| crystal | space group | case | functional | remark | result |
|---|---|---|---|---|---|
| cleavage of the Ge–O bond in Ge(OH)3-OH by aqueous HF | - | 3 further explicit waters, etchant at 1 mol/L, associative path | r²SCAN-D4/SMD//B3LYP-D4 | this method missed its lab check; in ωB97M-V/SMD it lies below a neighboring minimum, so is no barrier from that side | ΔG‡(TS2, H transfer) measured from the separated reactants at 25 °C -0.9 kJ mol⁻¹ |
| hydroxylated (-111) surface of monoclinic HfO2 (2.3 terminal OH/nm², 2.3 bridging OH/nm², 2.3 H2O/nm²) | - | C atom (bonded to 3 H and C; C-C 1.49 Å) of intact adsorbed acetylacetone (enol), coverage 0.76 per nm² | r²SCAN ΔSCF on r²SCAN+rVV10 geometries | not checked against measurements; at best metastable, as a reacted form is lower | ΔBE(C 1s) vs. C bonded to 3 H and C in Hacac(g) (heavy neighbor at 1.50 Å) -0.50 eV; initial-state part of the C 1s shift (relative to C bonded to 3 H and C in gaseous Hacac, 1.50 Å from its heavy neighbour) 0.67 eV; final-state (screening) part of the C 1s shift (relative to C bonded to 3 H and C in gaseous Hacac, 1.50 Å from its heavy neighbour) -1.17 eV |
| HfZrO4 | Pc, no. 7 | aluminum-aluminum pair (Al_Zr–Al_Zr), polar orthorhombic phase, Hf and Zr in alternate (001) planes, charge -1, spin 1/2, about C1 symmetry, nucleus: Al with 6 O at 1.87 to 2.04 Å, part of the defect, 1.87 Å from the atom with the most spin | hybrid DFT (HSE06) | this charge is never the stable one; the isotropic part lacks core polarization | smallest-magnitude principal value of the ²⁷Al hyperfine tensor -27.0 MHz; intermediate-magnitude principal component of A(²⁷Al) -30.9 MHz; largest-magnitude principal component of A(²⁷Al) -31.2 MHz |
| BN in the cubic F-43m structure with 3.12% of the B atoms replaced by Ge (2.7×10²¹ cm⁻³) | - | periodic array of neutral dopants, at the undoped r2SCAN lattice, no spin-orbit coupling | HSE06 on r²SCAN geometries | this method missed its lab check | E_F − E_V 6.315 eV; electron effective mass from the plasma frequency 0.427 m₀; intraband plasma frequency 2.93 eV |
| Si2H6(ads) → SiH3SiH2(ads) + H(ads) on TaSi2(10-12) (Si termination, Cl precoverage 9.2 nm⁻²) | - | 1.53 nm² cell | optB88-vdW//rev-vdW-DF2 | the same calculation in rev-vdW-DF2 missed its lab check on clean surfaces' barriers; the surface itself rearranges; the layer rearranges into a higher form than its reference, and a lower one may exist; the layer has a lower arrangement that the search missed; counts from the reactant's rearranged layer; the top may be too high, as its layer is in a higher form than the reactant's; may include a further rebuilding of the surface; the layer is metastable; no saddle was found on the path | peak energy of the proposed pathway relative to the adsorbed products at infinite separation 1.03 eV |
| a single Nb adatom at an A step (with a square microfacet) of Os(0001) | - | - | transition-state theory on RPBE with r²SCAN+rVV10's prefactor | the same calculation in r2SCAN+rVV10 missed its lab check on barriers | step-down hop rate per path at 25 °C 0.00040 s⁻¹; step-down hop rate per path at 100 °C 0.62 s⁻¹; step-down hop rate per path at 250 °C 2700 s⁻¹; step-down hop rate per path at 400 °C 280000 s⁻¹ |
| zinc-blende-type ZnO alloyed with Ce, with cation-site fractions of 2.08% Ce and 2.08% compensating vacancies | - | stress-free, one quasi-random Zn46CeO48 cell | r²SCAN+rVV10 | not checked against measurements | a lattice parameter 4.540 Å |
| polar orthorhombic (Pca21) HfO2 with Lu on 6.25% of the cation sites and compensating vacancies on 1.56% of the O sites | - | (001) film at 0% biaxial strain, one quasi-random Hf30Lu2O63 cell, uniform polarization reversal with the polar and spacer layers swapping roles | DFT (PBEsol) | not checked against measurements | energy barrier for polarization reversal 62.8 meV per formula unit; total energy change on polarization reversal with the dopant configuration frozen 14.4 meV per formula unit; P_sp (half the switching charge along c) 49.9 μC/cm² |
| porous organosilicate glass (SiCOH) with a CH3:Si ratio of 2:3 (Si27C18O45H54 model) | - | reaction Si-O + H2S → Si-SH + H-O of one molecule with one Si-O bond, at one 1.63 Å bond picked as typical, with the attacked Si bonded to 3 O and 1 C, and the leaving O to 2 Si at an angle of 143° to the bond, at the transition state | r²SCAN+rVV10 | the glass is a bond-switching model | Si(attacked)–O(leaving) distance 2.09 Å; Si···S separation of the attacked centre and the guest molecule's S 2.35 Å; separation between the incoming molecule's S and the transferred H 2.08 Å; interatomic distance between the departing O and the migrating H 1.00 Å |
| wurtzite GaN | P63mc, no. 186 | aluminum-aluminum pair (Al_Ga–Al_Ga), charge 0, atom: N with 2 Al at 1.90 to 1.91 Å and 2 Ga at 1.96 Å, 1.9 Å from the defect | PBEsol ΔSCF on r²SCAN geometries | such values missed their lab check | N 1s XPS chemical shift relative to the defect-free host -0.17 eV |
| heavily Ce-doped α-Ga2O3 (R-3c), [Ce] = 6.5×10²⁰ cm⁻³ (1.56% of Ga sites) | - | periodic array of neutral dopants, at the undoped r2SCAN lattice, no spin-orbit coupling | TASK on r²SCAN geometries | the same calculation in HSE06 missed its lab check; dopant states pin the Fermi level, so the carrier count is an estimate | free-carrier optical mass for light polarised along c (rigid-band host, equal electron concentration) 0.323 m₀; optical effective mass normal to c of the undoped host at the same electron density in the rigid-band approximation 0.311 m₀ |
| HCOOH* → HCO* + OH* on the Mo(110) surface with 2.3 (EtCp) nm⁻² preadsorbed | - | 1.75 nm² cell | harmonic transition-state theory on optB88-vdW//rev-vdW-DF2 | the same calculation in rev-vdW-DF2 missed its lab check on clean surfaces' barriers; any barrier to entering the layer is left out | log10 of the unblocked reaction probability per gas-surface encounter at 300 °C (no blocking by the layer) 0.0 |
| a-In-Zn-O (cation ratio In:Zn = 1:1) | - | O atom (bonded to 2 In and 2 Zn at 2.00 to 2.20 Å), defect-free, quenched sample 6 | DFT (r2SCAN) | such values missed their lab check; a learned potential made the glass | ¹⁷O quadrupolar coupling constant C_Q 3.42 MHz; quadrupolar asymmetry parameter η_Q 0.49 |
| CH3CHOH adsorbed on the (0001) surface of ruthenium precovered with 2.9 tmm per nm² | - | 1.02 nm² cell, tmm: trimethylenemethane | rev-vdW-DF2 | - | net charge of the adsorbed species by Bader analysis -0.31 e; work function change upon adsorption, ΔΦ -0.15 eV; highest harmonic wavenumber of the adsorbate 3467 cm^-1 |
| gaseous Mo(N(CH3)2)3(HCOO) | - | - | ωB97M-V//ωB97X-D3(BJ) | - | ground-state spin degeneracy 2S+1 1 |
| h-BN | P63/mmc | N on B's site next to N on B's site, at the measured lattice, charge -1, spin 1/2, about C1 symmetry, nucleus: B with 3 N at 1.46 to 1.49 Å, 2.5 Å from the atom with the most spin | hybrid DFT (HSE06) | a lower, rearranged state exists; in a test radical the isotropic part was over 25% off the all-electron value | a_iso(¹¹B) 10.5 MHz; ¹¹B anisotropic hyperfine constant b (A∥ = a + 2b) 1.68 MHz |